First-principles data

Crystal  Space group  System  Functional  Remark  Result
hexagonal-diamond Ge  P63/mmc  -  DFT (r2SCAN)  doubtful: the gap is so narrow that the bands may be crossed or inverted  calculated bandgap 0.07 eV
Y5ScGa2O2  Amm2  +3% shear strain between [010] and [100]  hybrid DFT (HSE06)  -  density of electronic states g(E) within roughly 0.2 eV on either side of the Fermi level 0.540 states/eV per atom
MnCo2Ga3  P4/mmm  -  DFT (r2SCAN)  -  cell volume per atom 12.4 Å³/atom
AuCu2GaS4  I-42m  -2% biaxial strain in the (001) plane  PET-OMat-S (machine-learned potential)  -  cell volume per atom 19.4 Å³/atom
CaOF  #12  -  SevenNet-0 (machine-learned potential)  -  bulk modulus B_0 68 GPa
AgCu2Bi4 intermetallic  #166  at p = 1.5 GPa  DFT (r2SCAN)  -  density of electronic states g(E) within roughly 0.2 eV on either side of the Fermi level 0.433 states/eV per atom
magnesium lead chloride Mg2PbCl6  #162  +3% equibiaxial strain in (0001)  PET-OMAD-S (machine-learned potential)  -  energy difference ΔE with respect to the unstrained lattice 7.827 meV/atom; mean biaxial stress (tension positive) 1.653 GPa
CdBeGeO4  #82  -  DFT (r2SCAN)  -  calculated min. direct gap 3.280 eV
H2Ca2O3  #164  -  HLE17  doubtful  hole effective mass (harmonic mean over directions) 2.000 m_e
KAsHf2O6  Amm2  at 9 GPa  DFT-PBEsol  -  cell volume per atom 13.0 Å³/atom
Ca3SiO  #62  ε_[100] = -2.25%, uniaxial  DFT-PBEsol  -  energy difference ΔE with respect to the unstrained lattice 4.241 meV/atom; uniaxial stress (+ tensile, − compressive) -2.920 GPa
wurtzite MnTe  -  +2% equibiaxial strain in (10-10)  DFT-PBEsol  not the ground state  total magnetic moment per atom 2.47 μB/atom